Calculated properties

* K2TlPO4 (space group Imm2), (100) facet, 8.5 Å film: LDA (remark: doubtful: it includes the strain energy of another functional's geometry) surface energy 0.65 J/m²
* HfTiNi2, (11-20)-oriented film, about 8 Å thick (on the ordered crystal's own axes): r2SCAN work function 3.93 eV
* Sr3Si2As4 (space group C2/c): HSE06 calculated band gap 1.56 eV
* W3SnS4Se4 (space group Pm): OFR2 density of states within about 0.4 eV of the Fermi level 0.223 states/eV per atom
* Ta2Co2Al (space group P4/mbm), (100) facet, 13.6 Å film: OFR2 (remark: doubtful: it includes the strain energy of another functional's geometry) surface energy 2.82 J/m²
* La3Ru2 (space group R-3c), Zr_{La}, 1 in 18: HSE06 density of states within about 0.4 eV of the Fermi level 0.416 states/eV per atom
* CaIn2Bi2 (space group P63/mmc): r2SCAN+D3(BJ) formation energy -0.43 eV per atom
* Ag2TeS (space group Cmc21), H_{i}^{×}, 32-atom cell: MVS density of states within about 0.4 eV of the Fermi level 0.172 states/eV per atom
* Ca2AsH (space group P4/nmm), (100) facet, 8.7 Å film: r2SCAN surface energy 0.66 J/m²
* Mg2CdZnTe4 (space group R3m), (11-20) facet, 11.2 Å film: optB88-vdW (remark: doubtful: it includes the strain energy of another functional's geometry) surface energy 0.42 J/m²
* WSTe (space group P-6m2), S_{W}^{×} (next to 6 S), 24-atom cell, from the pure elements: rVV10 formation energy 4.08 eV
* Ga2AlNP2 (space group I-4m2), (100) facet, 5.5 Å film: r2SCAN ionization energy 5.30 eV
* Rb2PdH4 (space group P42/mnm), (100) facet, 11.6 Å film: PET-OMAD-S (machine-learned potential) surface energy 0.20 J/m²
* LuYO4 (space group Cm), (010) facet, 5.4 Å film: r2SCAN+D3(BJ)-ATM calculated smallest direct gap 2.807 eV
* InGa2B2As5 (space group Cm), Vac_{As}^{×} (site 1 of 5), 30-atom cell, from the pure elements: HSE06 (remark: doubtful: it includes the strain energy of another functional's geometry) formation energy 0.70 eV
* AlB2P2As (space group I-4m2), (100) facet, 5.2 Å film: r2SCAN (remark: doubtful: the cell's symmetry or starting geometry may have kept it from a lower structure) distance between the film's outermost nuclei 3.956 Å
* BaMnF4 (space group Cmc21): HSEsol (remark: not the ground state) largest spin moment on one atom 4.419 μB; vs measured: ordered moment = 4.8 μB (for Mn, neutron diffraction)
* YIr2O6 (space group P-31m): HSE12s (remark: not the ground state) magnetic moment 0.33 μB per atom
* Sn2Si5CGe6 (space group P1), Cu_{i}^{×}, 28-atom cell: PBEsol (remark: doubtful) net spin moment of the cell 0.194 μB, largest spin moment on one atom 0.018 μB
* YCoSb2 (space group P4/nmm), Vac_{Co}^{×}, 32-atom cell: PBEsol+DMFT largest lasting moment of a d shell in the paramagnet 0.567 μB, largest instantaneous moment of a d shell 1.451 μB
* GeI2 (space group R-3m), free-standing 2D crystal, 3 layers: HISS electron effective mass 0.22 electron masses
* Pt2CuGa (space group P4/mmm): HSE06 calculated band gap 0.00 eV
* ZrPd9Sb2 (space group P4/mmm), Vac_{Pd}^{×} (site 4 of 4), 24-atom cell, from the pure elements: MACE-MPA-0 (machine-learned potential) formation energy 1.43 eV
* HfZrPd2Ge2 (space group Pmn21): GAM elastic Debye temperature 388.2 K